{"formula": "orthorhombic Sc3Te4", "sg": "Pbam", "xc": "r²SCAN+SOC", "density of states within about 0.4 eV of the Fermi level [states/eV per atom]": 0.384}
{"formula": "SmRh3C", "sg": "R-3m", "case": "Hf substituting for Sm, 1 in 7", "xc": "r²SCAN", "density of states within about 0.4 eV of the Fermi level [states/eV per atom]": 0.653, "spin polarisation near the Fermi level [%]": 56.45, "net spin moment of the cell [μB]": 31.53, "largest spin moment on one atom [μB]": 5.109}
{"formula": "SrCuGe", "sg": "P4/nmm", "case": "Au substituting for Cu, 1 in 8", "xc": "r²SCAN", "density of states within about 0.4 eV of the Fermi level [states/eV per atom]": 0.487}
{"formula": "monoclinic Ti5GeSb2", "sg": "C2/c", "case": "point defect In_Ge, 1 of 4 replaced", "xc": "HSEsol", "density of states within about 0.4 eV of the Fermi level [states/eV per atom]": 0.553}
{"formula": "tetragonal Bi4SnSc5", "sg": "I4/m", "xc": "HISS", "density of states within about 0.4 eV of the Fermi level [states/eV per atom]": 0.215}
{"formula": "CdI2-type PdTe2", "case": "point defect Si_Pd, 1 of 9 replaced", "xc": "r²SCAN", "density of states within about 0.4 eV of the Fermi level [states/eV per atom]": 0.423}
{"formula": "tetragonal Pb8Au3AgCa4", "sg": "I-42m", "xc": "GGA-PBEsol", "density of states within about 0.4 eV of the Fermi level [states/eV per atom]": 0.464, "highest zone-centre vibration of the computed cell [cm⁻¹]": 178.4, "energy of mixing from CaAgPb2 and CaAuPb2 in the P4/nmm structure [meV/atom]": -1.176}
{"formula": "rhombohedral InScTe2", "sg": "R3m", "xc": "r²SCAN+SOC", "density of states within about 0.4 eV of the Fermi level [states/eV per atom]": 0.233}
{"formula": "orthorhombic CuAu2Ag4", "sg": "Immm", "xc": "r²SCAN", "density of states within about 0.4 eV of the Fermi level [states/eV per atom]": 0.252}
{"formula": "tetragonal PdRhLaSi2", "sg": "I-4m2", "case": "point defect v_Pd (q = 0), 25-site supercell", "xc": "GGA-PBEsol", "density of states within about 0.4 eV of the Fermi level [states/eV per atom]": 0.667}
{"formula": "rhombohedral ZnPdMgSr", "sg": "R3m", "case": "point defect Ca_Sr, 1 of 13 replaced", "xc": "HSE", "density of states within about 0.4 eV of the Fermi level [states/eV per atom]": 0.424}
{"formula": "tetragonal InAgZr2", "sg": "I4/mmm", "xc": "r²SCAN", "density of states within about 0.4 eV of the Fermi level [states/eV per atom]": 0.910}